{"formula": "bilayer In2S3 in the α-In2Se3 structure, fourfold sides facing inward, on the sliding path from AcBbA BcCaB to AcBbA CaAbC stacking", "case": "at +4% biaxial strain, sites lettered from the bottom, anions in capitals", "xc": "r2SCAN+rVV10", "remark": "not checked against measurements", "FK-model line energy of a shear stacking boundary [eV/nm]": 0.765, "line energy of a tensile domain wall in the Frenkel-Kontorova model [eV/nm]": 1.377, "tensile soliton width (Frenkel-Kontorova model) [nm]": 5.20}
{"formula": "antiparallel CdI2-type PbCl2 bilayer sliding from AbC AcB to AbC BaC stacking", "case": "sites lettered from the bottom, anions in capitals", "xc": "DFT-LDA", "remark": "not checked against measurements", "FK-model line energy of a shear stacking boundary [eV/nm]": 0.462, "line energy of a tensile domain wall in the Frenkel-Kontorova model [eV/nm]": 0.754, "tensile soliton width (Frenkel-Kontorova model) [nm]": 2.88}
{"formula": "a bilayer of MoSSe (Se-Mo-S from the bottom) on MoSSe (S-Mo-Se from the bottom) sliding from AbA BcB to AbA CaC stacking", "case": "at -4% biaxial strain, sites lettered from the bottom, anions in capitals", "xc": "optB86b-vdW", "remark": "not checked against measurements; sensitive to the choice of valence shells", "FK-model line energy of a shear stacking boundary [eV/nm]": 0.928, "line energy of a tensile domain wall in the Frenkel-Kontorova model [eV/nm]": 1.473, "tensile soliton width (Frenkel-Kontorova model) [nm]": 7.76}
{"formula": "parallel-oriented bilayer of GaSe-type AlTe sliding with AbbA BccB as the initial and AbbA CaaC as the final stacking", "case": "sites lettered from the bottom, anions in capitals", "xc": "r2SCAN+rVV10", "remark": "not checked against measurements", "FK-model line energy of a shear stacking boundary [eV/nm]": 0.658, "line energy of a tensile domain wall in the Frenkel-Kontorova model [eV/nm]": 1.065, "tensile soliton width (Frenkel-Kontorova model) [nm]": 7.20}
{"formula": "bilayer of H-WSeTe (Te-W-Se from the bottom) on H-WSeTe (Se-W-Te from the bottom) sliding from AbA BcB to AbA CaC stacking", "case": "sites lettered from the bottom, anions in capitals", "xc": "rev-vdW-DF2", "remark": "not checked against measurements; sensitive to the choice of valence shells", "FK-model line energy of a shear stacking boundary [eV/nm]": 0.916, "line energy of a tensile domain wall in the Frenkel-Kontorova model [eV/nm]": 1.417, "tensile soliton width (Frenkel-Kontorova model) [nm]": 6.23}